Computed values

| Compound | Space group | Functional | Remark | Maximum zone-center phonon frequency (no LO-TO splitting) [cm^-1] |
|---|---|---|---|---|
| ordered ScGa₀.₅Al₀.₅ | Pmma | PBEsol | without LO-TO splitting | 340 |
| ZnZrMg | P4/nmm | PBEsol | without LO-TO splitting | 239 |